- diamond cubic Si (Fd-3m), S on Si's site next to interstitial C, charge +1, spin 1/2, about Cs symmetry, nucleus: Si with 4 Si at 2.34 to 2.36 Å, 3.37 Å from the atom with the most spin, mean of 2 alike: HSE06 (remark: the isotropic part lacks core polarization) ²⁹Si isotropic hyperfine coupling constant -22.0 MHz, ²⁹Si anisotropic HFCC A_aniso (A∥ = A_iso + 2A_aniso) -5.46 MHz